Computed values

When the chlorine–barium neutral-atom pair in isolation (ΔE = E_pair − ΣE_atom, lowest electronic state identified) is calculated with scalar-relativistic PBE0 (remark: not checked against measurements), the interaction potential at an internuclear distance of 1.2 Å is 82.63 eV, the interaction potential at an internuclear distance of 1.3 Å is 56.22 eV, the interaction potential at an internuclear distance of 1.4 Å is 38.06 eV, the interaction potential at an internuclear distance of 1.5 Å is 25.27 eV, the interaction potential at an internuclear distance of 1.6 Å is 16.27 eV and the interaction potential at an internuclear distance of 1.8 Å is 5.305 eV. When the gas-phase reaction Pb(NMe2)3 → Pb(NMe2)2 + NMe2 is calculated with a collision-limit estimate on ωB97M(2)//PBE0-D3(BJ) (remark: not checked against measurements; at the collision or kT/h limit), the log10 k_∞ (s⁻¹), upper bound, 200 °C is 13.0 and the log10 k_∞ (s⁻¹), upper bound, 300 °C is 13.1. When bis(ethylbenzene)molybdenum adsorbed on a full inhibitor layer of bis(dimethylamino)dimethylsilane (bound by SiMe2(NMe2)2 + H* → SiC4H12N* + C2H7N; 2.1 per nm²) on amorphous SiO2 with 4.1 OH per nm² (1.45 nm² cell) is calculated with r2SCAN+rVV10 (remark: not checked against measurements; one patch of a glass that a learned potential made; the slab has a lower form), the adsorption energy of the intact molecule, negative when bound is -0.73 eV. We ran DFT-PBEsol on C14 Laves phase KPb2 (r²SCAN geometry) and found that its ρ₀λ product along a (constant mean free path approximation) is 22.3 ×10⁻¹⁶ Ω m², its ρλ along the c axis at constant λ is 22.6 ×10⁻¹⁶ Ω m² and its resistivity × mean free path (constant MFP, based on direction-averaged conductivity) is 22.4 ×10⁻¹⁶ Ω m². When S on F's site in rutile MgF2 (P42/mnm) is calculated with DFT-r2SCAN, the N_unpaired (q = +4) is 1, the N_unpaired (q = +3) is 0.0, the N_unpaired (q = +2) is 1, the N_unpaired (q = +1) is 0.0, the N_unpaired (q = 0) is 1 and the N_unpaired (q = -1) is 0.0. We ran transition-state theory on PBEsol with r2SCAN+rVV10's prefactor on an isolated Pd adatom on H-passivated Si(111) with one H per top-layer Si atom (remark: the same calculation in r2SCAN+rVV10 missed its lab check on barriers; it lies within the top layers, so is no ordinary adatom) and found that its per-path rate constant for hopping in the lowest-barrier direction at 25 °C is 26000 s⁻¹, its per-path rate constant for hopping in the lowest-barrier direction at 100 °C is 1.1e+06 s⁻¹, its per-path rate constant for hopping in the lowest-barrier direction at 250 °C is 8.5e+07 s⁻¹ and its per-path rate constant for hopping in the lowest-barrier direction at 400 °C is 9.3e+08 s⁻¹. We ran DFT-r2SCAN on the bcc Mo(110) / 12.5 Si atoms per nm² / bcc Mo(110) junction (listed from the bottom up, close-packed rows parallel) (remark: an idealized interface; a lower structure may exist) and found that its σ_Bader(Si) is -6.1 e/nm². When the B_Hf defect in baddeleyite-type hafnium(IV) oxide (1E20 defects/cm3 of charge -1, B shifted off its lattice site (interstitial-like, adjacent vacancy), no phonon scattering by carriers, direction-averaged) is calculated with HSE06 (partly with r2SCAN force constants) + T-matrix and Boltzmann transport (remark: the same calculation in r2SCAN missed its lab check on dopants that give free carriers; the defect's scattering is probably a little low; the host's anharmonic force constants fit less well than usual), the lattice thermal conductivity at 300 K with a boundary scattering length of 20 nm is 4.42 W/(m·K), the lattice thermal conductivity at 300 K with a boundary scattering length of 100 nm is 6.39 W/(m·K) and the lattice thermal conductivity at 300 K with a boundary scattering length of 1000 nm is 8.69 W/(m·K). We ran DFT-PBEsol on indium at the Σ5 (310)[001] symmetric tilt grain boundary in fcc copper (one impurity atom per 0.81 nm²) (remark: only its sign in r2SCAN was checked against measurements) and found that its effect of solute on work of separation, per solute atom, Rice-Wang (positive = cohesion-enhancing, negative = embrittling), without solute rearrangement to other surface sites is -0.11 eV. We ran HSE06//r2SCAN+rVV10 on the removal of one surface atom as SiF3(g) on initially bare Si0.5Ge0.5(100), with buckled dimers (p(2×2)), after adsorbing 4.9 F per nm² (1.23 nm² cell) (remark: not checked against measurements; a rebuilt layer, which a real surface needn't reach; an upper bound; one random arrangement of the alloy) and found that its lowest removal energy found among the sites, with any ligands supplied by the surface is 2.68 eV. We ran DFT-HSE06 on the Pt_Ga defect in beta-gallium sesquioxide (C2/m) (Ga site, CN = 6 (O), d_avg = 2.00 Å, M = 0 μB (q = +1), 1 μB (q = 0)) and found that its transition level ε(0/+) measured from the VBM is 3.54 eV and its transition level ε(0/+) measured down from the CBM is 0.67 eV. We ran rev-vdW-DF2//r2SCAN+rVV10 on the reaction 1/2 H2(g) → H(surface) on monolayer MoS2, after adsorbing 11.5 H per nm² (1.40 nm² cell) (remark: not checked against measurements; a rebuilt layer, which a real surface needn't reach) and found that its mean energy of reaction for building up this coverage from zero is 0.85 eV and its mean differential reaction energy over the coverage step from 8.6 per nm² to this coverage is 0.72 eV. When a Zn atom (bonded to 4 O at 1.89 to 2.06 Å) in a-InGaZnO4 model prepared by cooling at 3 K/ps (quenched structure 1, no defects) is calculated with DFT-r2SCAN (remark: such values missed their lab check; a learned potential made the glass), the electric quadrupole interaction constant C_Q(⁶⁷Zn) is -23.6 MHz and the quadrupole asymmetry parameter η is 0.82. We ran PBE0-D3(BJ)//ωB97X-D3(BJ) on AlCl2⁻ formation through loss of neutral SiH3O in DEA to gaseous AlCl2(OSiH3) (remark: not checked against measurements) and found that its thermochemical threshold E_th(0 K) is 3.19 eV. We ran optB88-vdW//rev-vdW-DF2 on CH3CHOH adsorbed on Rh(111) (remark: the same calculation in rev-vdW-DF2 missed its lab check) and found that its formation energy referenced to gas-phase CH4, H2O and H2 is 1.25 eV. We ran transition-state theory with Eckart tunneling on PW6B95-D3(BJ)//ωB97X-D3(BJ) on the gas-phase reaction Si(CH3)2(N(CH3)2)2 + SiCl(OSiH3)3 → SiCl(CH3)2(N(CH3)2) + Si(OSiH3)3(N(CH3)2) (second reactant: a molecular model of a chloride; surface modeled: silica) (remark: not checked against measurements; part of the path wasn't followed, so the barrier may be higher) and found that its log10 k_HPL at 100 °C (k in cm³/molecule/s) is -30.4, its log10 k_HPL at 200 °C (k in cm³/molecule/s) is -27.8, its log10 k_HPL at 300 °C (k in cm³/molecule/s) is -26.1 and its log10 k_HPL at 400 °C (k in cm³/molecule/s) is -24.8. When Ta on Al's site in CuAl2 (I4/mcm) is calculated with RPBE on r2SCAN geometries (remark: not checked against measurements), the E_sol(Ta), μ_Ta = E_bulk(Ta), μ_Al = E_bulk(Al) is 0.52 eV. When the gas-phase ion-pair formation e⁻ + ZrMeCl → ZrMe⁺ + Cl⁻ + e⁻ is calculated with r2SCAN-D4//ωB97X-D3(BJ) (remark: not checked against measurements; a ground state's spin is unsure), the thermochemical threshold E_th(0 K) is 7.90 eV. We ran one-shot HSE06 on r2SCAN+rVV10 orbitals and geometries on a cubic ZrO2 (111) slab model (space group P-43m, 8 cation layers, no substrate) (symmetry-restricted, without adsorbates) (remark: this method missed its lab check; keeps its phase only while its symmetry is held; the k-mesh can miss a band edge) and found that its bulk-based ionization potential (IP) of the surface with higher E_vac is 8.37 eV and its ionisation energy I from bulk E_v at the face with lower E_vac is 8.29 eV. We ran HSE06 on r2SCAN geometries on an O atom (bonded to 2 Ga and 2 Zn; 3.30 Å from the defect) at interstitial H (charge -1; as H on metal; nearest metals Zn at 1.6 Å, Zn at 1.7 Å, Zn at 2.9 Å, Ga at 3.0 Å and Zn at 3.2 Å) in amorphous Ga-Zn oxide (Ga:Zn = 1:2) (remark: such values missed their lab check; a learned potential made the glass; usually not the lowest form at this charge) and found that its ¹⁷O C_Q is 4.84 MHz. When gaseous BF(NH2) (name: amidofluoroboron) is calculated with r2SCAN-D4//ωB97X-D3(BJ) (remark: not checked against measurements), the VIE is 8.96 eV, the adiabatic IE is 7.34 eV, the vertical electron affinity (VEA) is -0.01 eV, the EA_ad is 0.21 eV and the vertical electron detachment energy of the anion is 0.49 eV. When a Hf atom (bonded to 1 H at 1.96 Å and 6 O at 2.00 to 2.42 Å; bonded to the added H; 0.4 Å into the amorphous HfO2 from the interface) at interstitial H (charge -1; 0.9 Å into the amorphous SiO2 from the interface) in a stack of amorphous HfO2 film on amorphous SiO2 is calculated with PBEsol ΔSCF on HSE06 geometries (remark: atoms' shifts narrowly missed their lab check; one small model of the interface; the frozen core made Hf's shifts 21% too large in test molecules; not converged with the cell's size), the ΔBE(Hf 4f) vs. the interior mean of defect-free amorphous HfO2 is -0.60 eV and the initial-state part of ΔE_B(Hf 4f) w.r.t. the mean E_B of interior sites in amorphous HfO2 with the defect absent is -0.65 eV. We ran scalar-relativistic Hartree-Fock on the aluminum–rhodium neutral-atom pair in isolation (lowest electronic state found, unrestricted calculation) (remark: unlike r2SCAN's) and found that its N_α − N_β at R = 1.1 Å is 2, its N_α − N_β at R = 1.8 Å is 2 and its N_α − N_β at R = 2 Å is 2. We ran r2SCAN with HSE06 band edges on the Fe_i defect in rock salt magnesium monoxide (μ_i = μ_i(pure element) for every species) (remark: a lower state may be missing; not checked against measurements) and found that its formation energy (E_F = E_g/2) is 8.18 eV and its preferred defect charge q with the electron chemical potential at mid-gap is 2 e.